Computed values

At the revPBE level, RuCo2NiSi8 (C2/m) (-0.5% biaxial strain in the (010) plane) shows a mean atomic volume of 13.7 Å³/atom. At the LDA level, ScNbCo2Bi2 (R3m, No. 160) shows a mean atomic volume of 18.1 Å³/atom.